Simulation summary

Q: What does r2SCAN give for EuAuAl in Pnma?
A: The Au NQCC (absolute value) is 304 MHz and the highest ν_NQR(Au) is 154 MHz.

Task: estimate the r2SCAN result for Mg3MnO4 in Cmmm.
Answer: Neel temperature 55 K, magnetic transition temperature from mean-field theory (MFT) 132 K, Curie–Weiss temperature -140 K, magnon energy bandwidth 14 meV, maximum spin-wave velocity 6.5 km/s and minimum magnon velocity v_min 1.8 km/s

Q: What does r2SCAN give for Nb2IrPd in P4/mmm?
A: The V_zz at the Nb nucleus is -0.95 ×10²¹ V/m², the Nb NQCC (absolute value) is 7.35 MHz, the V_zz at the Ir nucleus is 3.85 ×10²¹ V/m² and the EFG asymmetry (Ir) is 0.00.

Task: estimate the r2SCAN result for Ni7SnP2 in I4/mmm.
Answer: elastic constant C11 295 GPa, elastic constant C12 148 GPa, elastic constant C13 138 GPa, elastic constant C33 303 GPa, elastic constant C44 88.8 GPa and elastic constant C66 44.4 GPa

Q: What does r2SCAN+SOC give for V3WFe2 in Cmmm?
A: The m_orb(W) for M ∥ b is -0.013 Bohr magnetons and the W orbital moment for magnetization along the a axis is -0.014 Bohr magnetons.

Q: What does r2SCAN give for Ti2Mn2Ir2AlSi in P-4m2?
A: The V_zz at the Ir nucleus is 7.15 ×10²¹ V/m² and the EFG asymmetry (Ir) is 0.24.

Task: estimate the r2SCAN+rVV10 shifted to the HSE06 gap result for K2PuSnBr8 in P2/m.
Answer: n_∞ 3.85 and photon energy hν at the 10 per micron onset of direct absorption 3.41 eV

Task: estimate the r2SCAN result for LaAu3Al in P63/mmc.
Answer: V_zz at the Au nucleus -21.7 ×10²¹ V/m² and EFG asymmetry (Au) 0.23

Q: What does r2SCAN+SOC give for Ni2CoSe2 in Ibam?
A: The orbital contribution to the Ni magnetic moment with spins oriented along the c axis is 0.026 Bohr magnetons, the orbital contribution to the Co magnetic moment with spins oriented along the c axis is 0.042 Bohr magnetons, the Ni orbital moment for magnetization along the a axis is 0.039 Bohr magnetons and the Co orbital moment for magnetization along the a axis is 0.025 Bohr magnetons.

Q: What does r2SCAN+U give for Li2NiAlO4 in P2/m?
A: The calculated bandgap is 1.32 eV.

Q: What does r2SCAN+rVV10 give for Au-197 Moessbauer spectrometry of BaAu4Sb4 in P4_2/n?
A: The nuclear quadrupole splitting of Au is 3.00 mm/s, the V_zz at the Au nucleus is 25.1 ×10²¹ V/m² and the EFG asymmetry (Au) is 0.91.

Task: estimate the r2SCAN result for BaZn(CN2)2 in Pbca (at 300 kelvin).
Answer: percentage share of four-phonon interactions in the scattering of heat-conducting phonons 3 and off-diagonal contribution to lattice thermal conductivity in percent 14

Task: estimate the r2SCAN result for Li2PdH5 in Cmcm.
Answer: daylight transmission at 10 nm thickness 72 %

Q: What does r2SCAN+SOC give for LaTiPt2Zn in I-4m2?
A: The orbital contribution to the La magnetic moment with spins oriented along the c axis is -0.016 Bohr magnetons, the orbital contribution to the Ti magnetic moment with spins oriented along the c axis is 0.022 Bohr magnetons and the La orbital moment for magnetization along the a axis is -0.011 Bohr magnetons.

Task: estimate the r2SCAN result for Ba2Pd4AuGa3 in P-4m2.
Answer: V_zz at the Au nucleus 7.95 ×10²¹ V/m² and EFG asymmetry (Au) 0.00

Q: What does r2SCAN+SOC give for B20 FeGe in P213?
A: The magnetocrystalline anisotropy energy per unit volume is 0.062 MJ/m³ and the magnetocrystalline anisotropy (MCA) is 0.010 meV per magnetic atom.

Task: estimate the r2SCAN result for VWIr3 in P-1.
Answer: EFG asymmetry (W) 0.61

Q: What does r2SCAN+rVV10 with HSE06 band edges give for Mn on Sc's site in Rb2YScTe4 in P2/m (in the growth that favours it most)?
A: The charge-state +1 formation energy (E_F at the VB maximum) is 0.87 eV and the charge-state 0 formation energy (E_F at the VB maximum) is 0.94 eV.

Task: estimate the r2SCAN+U+rVV10 result for K2Hg2NiBr8 in C2/m.
Answer: ΔE_f -0.99 eV per atom

Q: What does r2SCAN give for Au-197 Moessbauer spectrometry of Ti3Au2Al3 in Pmmm?
A: The nuclear quadrupole splitting of Au is 2.04 mm/s, the V_zz at the Au nucleus is 18.6 ×10²¹ V/m² and the EFG asymmetry (Au) is 0.43.

Task: estimate the r2SCAN result for Y5Pd2Au in I4/mcm.
Answer: Au NQCC (absolute value) 71.9 MHz and highest ν_NQR(Au) 35.9 MHz

Task: estimate the r2SCAN+rVV10 result for Pmmn Ag3Sn(100) on C2/c ZnSiO3(100) (remark: this method failed a lab check: work of separation).
Answer: work of separation 0.76 J/m^2

Task: estimate the r2SCAN result for TbOs2Si2 in I4/mmm.
Answer: V_zz at the Os nucleus 17.9 ×10²¹ V/m², EFG asymmetry (Os) 0.00, Os NQCC (absolute value) 373 MHz and highest ν_NQR(Os) 187 MHz

Task: estimate the r2SCAN+SOC result for LiFeAs in P4/nmm.
Answer: orbital moment μ_L of Fe with magnetisation parallel to [1 −1 0] 0.065 Bohr magnetons and orbital moment μ_L of Fe with magnetisation parallel to [110] 0.067 Bohr magnetons

Q: What does r2SCAN give for Ir-193 Moessbauer spectrometry of Ti2Ni2RhIrAl2 in P-4m2?
A: The nuclear quadrupole splitting of Ir is 0.11 mm/s, the V_zz at the Ir nucleus is 0.66 ×10²¹ V/m² and the EFG asymmetry (Ir) is 0.79.

Q: What does r2SCAN+rVV10 give for BaAg2GeSe2S2 in C2?
A: The rms vibrational amplitude of S in the a direction at 298 K is 0.108 angstrom, the rms vibrational amplitude of S in the b direction at 298 K is 0.107 angstrom and the r.m.s. amplitude of thermal vibration of S along the c-axis at T = 298 K is 0.113 angstrom.

Q: What does r2SCAN give for NiPt9In2 in P4/mmm?
A: The EFG asymmetry (Ni) is 0.06.

Q: What does r2SCAN give for AgCoSe4 in P2/m?
A: The daylight transmission at 10 nm thickness is 32 %.

Task: estimate the r2SCAN result for BaSr4Ir in C2/c.
Answer: V_zz at the Ba nucleus 1.72 ×10²¹ V/m², EFG asymmetry (Ba) 0.88, Ba NQCC (absolute value) 9.81 MHz, V_zz at the Ir nucleus 4.79 ×10²¹ V/m² and EFG asymmetry (Ir) 0.56

Q: What does r2SCAN+SOC give for Ti2CrPtN in P4/mmm?
A: The magnetocrystalline anisotropy energy per unit volume is 0.37 MJ/m³ and the magnetocrystalline anisotropy (MCA) is 0.15 meV per magnetic atom.

Task: estimate the r2SCAN+SOC result for VPd3Pt4 in C2/m.
Answer: orbital magnetic moment of vanadium with spins along [−0.07 1 0.11] 0.037 Bohr magnetons and orbital magnetic moment of vanadium with spins along [1 0.18 0.66] 0.025 Bohr magnetons

Task: estimate the DD-RSH-CAM result for V on Cu's site in SrCuInS3 in P21/m.
Answer: trap level E_t − E_v (+2/+1) 1.13 eV, trap depth E_c − E_t (+2/+1) 1.19 eV, trap level E_t − E_v (+1/0) 2.01 eV, trap depth E_c − E_t (+1/0) 0.32 eV, trap level E_t − E_v (0/-1) 2.07 eV and trap depth E_c − E_t (0/-1) 0.26 eV